rutile titania (P42/mnm), mercury dopant on a titanium site (Hg_Ti), charge -1, spin 1/2, about Ci symmetry, nucleus: Ti with 6 O at 1.91 to 1.99 Å, 3.56 Å from the atom with the most spin, mean of 2 alike | DD-PBE0 on HSE06 geometries (remark: this charge is never the stable one) | ⁴⁷Ti Fermi contact term a_iso: -0.12 MHz | dipolar hyperfine constant T for ⁴⁷Ti (A∥ = a_iso + 2T): -0.33 MHz | ⁴⁷Ti QCC: -13.8 MHz | integrated spin magnetization in the atom's Voronoi volume: 0.002 electrons